{"formula": "ordered In0.25Ga0.75Se0.75S0.25", "sg": "P3m1", "case": "biaxially strained by -0.8% in the (0001) plane", "xc": "PBE+D3(BJ)", "remark": "doubtful", "c-axis lattice parameter [angstrom]": 15.96}